A (100)-oriented film of YTe2 (roughly 11 angstroms thick) was studied in r2SCAN (remark: doubtful), where its density of states N(E) averaged over approximately E_F ± 0.2 eV equals 0.367 states/eV per atom. A (0 1 0) slab of Ba8Au2P (#12) (slab thickness = 9.9 Å) was studied in HSE06, where its density of states N(E) averaged over approximately E_F ± 0.2 eV equals 0.842 states/eV per atom.